Calculated properties

Within HSE06 ΔSCF on r²SCAN geometries, the La-H pair (La(Al)–H(i)) in alpha-Al2O3 [R-3c, no. 167] (charge +1, atom: Al with 6 O at 1.84 to 1.98 Å, 2.3 Å from the defect) (remark: such values missed their lab check, which had only other elements) is found to have an Al 2p core-level shift (CLS) referenced to the ideal bulk crystal of 0.57 eV.